Simulation summary

RbCu (#225), ISPIN = 1 / r2SCAN / density 2.85 g/cm³ / cohesive energy 1.68 eV/atom